Computed values

compound; case; theory; remark; decadic logarithm of the uptake rate ratio r(Ru(0001))/r(Si₃N₄) at 150 °C; decadic logarithm of the uptake rate ratio r(Ru(0001))/r(Si₃N₄) at 250 °C; decadic logarithm of the uptake rate ratio r(Ru(0001))/r(Si₃N₄) at 350 °C
pristine Ru(0001) compared with an amorphous Si₃N₄ surface carrying 4.3 NH₂ and 4.3 NH groups per nm²; "initial uptake of tricarbonyl(2,3-dimethylbutadiene)ruthenium after the inhibitor butanal (100 Pa; a layer with a one-molecule gap in each cell wherever it stays), precursor at 10 Pa"; transition-state theory on rev-vdW-DF2//r²SCAN+rVV10 (no better than guessing on published processes); "this method missed its lab check on sticking probabilities; first steps on ideal surfaces, not a film's selectivity; one patch of a glass that a learned potential made; the slab has a lower form; this approach missed its lab check on selectivity; uptake on Ru(0001) may be too high"; 17.5; 15.0; 13.1